First-principles data

Cd4 Hg2 S3 Se3 [P3m1], on the lattice of Hg2Zn4S3Se3 by PBEsol => computed bandgap 0.19 eV
Hf3 S1 Se2 Te3 [P3m1], +1.6% biaxial strain in the (0001) plane, other dimensions held by OFR2 => computed bandgap 0.00 eV
Na2VS2F [C2/m], +3.38% shear strain between [010] and [100] by HISS (remark: doubtful) => computed bandgap 2.37 eV
cesium lead oxide Cs<sub>2</sub>PbO<sub>2</sub> [P-1] by r2SCAN0 => computed bandgap 3.59 eV
chalcopyrite silver aluminum disulfide, +4.5% shear strain between [110] and [001] by evGW0@r2SCAN => computed bandgap 3.39 eV; vs measured: unstrained AgAlS2 (chalcopyrite, I-42d): band gap 3.13 eV
palladium tin selenide PdSnSe<sub>3</sub> [C2/m] by r2SCAN+rVV10 => computed bandgap 0.80 eV
Br1 F1 Pb1, two-dimensional crystal, on the lattice of PbFI by HSE06 => computed bandgap 3.99 eV
lanthanum dicarbide (LaC<sub>2</sub>) [Fm-3m], on the lattice of LaN2 by LDA => computed bandgap 0.00 eV; vs measured: unstrained LaC2 (tI6 (CaC2 type), I4/mmm): band gap 0 eV (a metal, no gap)